Computed values

| Crystal | Space group | Theory | Result |
|---|---|---|---|
| KNiTeO6 | P312 | r2SCAN+rVV10 | total magnetic moment per atom 0.1 μB per atom |
| WTe2I | Pmmn | r2SCAN+rVV10 | formation energy from the elements -0.1 eV per atom |
| NaFeIO6 | P312 | DFT-r2SCAN | volume per atom 12 Å³/atom |
| TlBi | Pm-3m | DFT-r2SCAN | volume per atom 31 Å³/atom |
| RbK4Cl5 | P4/m | r2SCAN+rVV10 | volume per atom 27 Å³/atom |
| Lu2CdTiO6 | Pm | DFT-r2SCAN | total magnetic moment per atom 0.0 μB per atom |
| NaGaIrO5 | C2/c | r2SCAN+rVV10 | largest local moment 1.00 Bohr magnetons; net magnetization 0.00 T; FM stabilisation energy against the most favourable competing order -101 meV per magnetic atom |
| KLaSiSe4 | P2_1 | r2SCAN+rVV10 | volume per atom 29 Å³/atom |